With r2SCAN with HSE06 band edges, we obtain for interstitial N in zinc-blende ZnS in F-43m (in the growth that favours it most, with chemical potentials relative to the elements of -1.03 eV for N) (remark: a lower state may be missing; an unsure finite-size correction; not checked against measurements) a formation energy with Fermi level at valence band top (charge +3) of 4.43 eV and a formation energy with Fermi level at valence band top (charge -3) of 14.62 eV.
Calculations on a Ga atom (bonded to 4 O; 3.40 Å from the defect) at an O vacancy with two H 3.9 and 4.1 Å away (charge 0; as two H on metals; the missing O was bonded to 3 Ga; the metals nearest to the vacant site are Ga at 2.1 Å, Ga at 2.1 Å, Ga at 2.8 Å, Ga at 2.9 Å and Ga at 2.9 Å) in amorphous ternary oxide containing indium and gallium in a mole ratio of 1 to 5 with LAK on r2SCAN geometries (remark: such values missed their lab check; a learned potential made the glass; includes a lasting rearrangement of the glass) yield a quadrupole coupling C_Q of ⁷¹Ga of -13.4 MHz.